DFT results

We ran r2SCAN-D4/SMD//B3LYP-D4 on the wet-etch step in which aqueous F⁻ breaks the Si-C bond of the SiC or SiCO model cluster SiF3-CH2SiH3 (extra explicit waters: 3, etchant: 1 M, mechanism: associative) (remark: this method missed its lab check) and found that its complexation free energy at 25 °C (reactant complex minus separated reactants) is 31.4 kJ/mol, its free energy of intermediate 1 (adduct) at 25 °C with respect to the separated reactants is -12.0 kJ/mol, its Gibbs free energy of TS2 (Si–O bond formation) relative to the separated reactants at 25 °C is 11.3 kJ/mol, its relative Gibbs energy of the adduct INT2 (25 °C, separated reactants as zero) is 8.9 kJ/mol, its Gibbs energy of the third transition state relative to the separated reactants (Si-C breaks and H transfer, 25 °C) is 95.3 kJ/mol and its Gibbs free energy change from the separated reactants to the product complex at 25 °C is -103.2 kJ/mol.